Task: estimate the r2SCAN+rVV10 with HSE06 band edges result for the CaGa4O7(100)/tetragonal GeO2(100) heterojunction.
Answer: valence offset (film less substrate) 0.80 eV and conduction offset (film less substrate) 1.53 eV